Computed values

compound, system, theory, remark, ⁷¹Ga NMR quadrupolar coupling parameter C_Q [MHz], quadrupole asymmetry parameter η
amorphous form of InGaZnO4, "Ga atom (bonded to 4 O; 3.67 Å from the defect) at interstitial H (charge -1; as H on metal; nearest metals Zn at 1.7 Å, In at 1.9 Å, Zn at 2.7 Å, In at 2.9 Å and Ga at 3.3 Å)", DFT (r2SCAN), such values missed their lab check; a learned potential made the glass; usually not the lowest form at this charge; includes a lasting rearrangement of the glass, 24.0, 0.46